First-principles data

crystal; symmetry; case; expt.; theory; result
Fe5Al2Ge; P4/nmm; -; -; r2SCAN; "density 6.72 g/cm³; energy above competing phases 124 meV/atom; cohesive energy 4.36 eV/atom; states at Fermi level 0.79 per eV per atom"
MgAuGa; P-62m; (11-21) surface; -; r2SCAN; surface energy 0.85 J/m2
Ca4Ge2S3; P-3m1; -; -; HSE06; "computed least direct gap 1.19 eV; computed band gap with spin-orbit coupling 0.80 eV"
Fe11Ti(PO4)8; P-1; -; -; r²SCAN+U; "shear modulus 45 GPa; Young's modulus 118 GPa"
Ag3Al5S9; C2; -; -; r²SCAN+rVV10; volume 21.1 Å³/atom
beryllium oxide BeO; R3m; -; BeO (P63mc): band gap = 10.4 eV, density = 2.9 g/cm³ (discontinuous fibre); HSE06+D3; "computed least direct gap 9.86 eV; density 3.12 g/cm³; energy above competing phases -2864 meV/atom"
La2NiGeO6 (01-15); R-3; -; -; r2SCAN; surface energy 1.35 J/m2
ordered Hf0.25Ti0.75Ge0.25Si1.75; P-1; -; -; r2SCAN; energy of formation -0.48 eV/atom
ordered inverse spinel Mg2MnO4; -; -; -; r2SCAN; volume 10.2 Å³/atom
Pd-Cu-Ag compound Pd2CuAg; R-3m; -; -; r2SCAN; energy of formation -0.07 eV/atom
Tl4Sr8PdNb10WO40; P4/m; -; -; r²SCANh; "computed band gap with spin-orbit coupling 1.93 eV; density 6.07 g/cm³; energy above competing phases 24 meV/atom"
Ta7Si5As6Se (001); P-4m2; slab: large; -; r2SCAN; "adsorption energy of H by r2SCAN -0.09 eV; adsorption energy of CO by r2SCAN -0.70 eV; adsorption energy of H less that of CO by r2SCAN 0.61 eV"
lanthanum ruthenium silicide LaRu2Si2; I4/mmm; (001) surface; -; r²SCAN+rVV10; work function 2.08 eV
Y3As2O (110); P4/nmm; -; -; r2SCAN; surface energy 0.80 J/m2
Tb5Ag2Sb; I4/mcm; -; -; r²SCAN+rVV10; "resistivity times mean free path 25.5 10⁻¹⁶ Ω m²; resistivity times mean free path, along the best axis 25.1 10⁻¹⁶ Ω m²; resistivity times mean free path, along the worst axis 26.3 10⁻¹⁶ Ω m²; spin polarisation of the current, negative for the minority spin 0.00 %"
platinum silver fluoride Pt8Ag14F; P2/m; (001) surface; -; RPBE; "adsorption energy of O by RPBE 2.55 eV; adsorption energy of OOH by RPBE 4.39 eV; adsorption energy of O less that of OOH by RPBE -1.84 eV"